Task: estimate the HSE06@PBE result for AlGaN2 (Cm, no. 8).
Answer: calculated smallest direct gap 4.034 eV